Simulation summary

| formula | system | theory | remark | N character of the CBM [%] | spin splitting at the bottom of the conduction band (E<sub>minority</sub> − E<sub>majority</sub>) [eV] |
|---|---|---|---|---|---|
| 3C-SiC:N (F-43m, 1.56% of Si sites, [N] = 7.6×10²⁰ cm⁻³) | periodic dopant array, charge state q = 0, cell fixed to the undoped r2SCAN lattice, local symmetry 3m, no SOC | TASK on r2SCAN geometries | not checked against measurements | 2.1 | -0.035 |